{"formula": "H2O on a ScSi(010) surface terminated by both Sc and Si atoms (indexed with c < a < b)", "xc": "rev-vdW-DF2", "nearest surface Sc distance from adsorbate O [Å]": 2.28, "O–H bond length in the adsorbate [Å]": 0.98}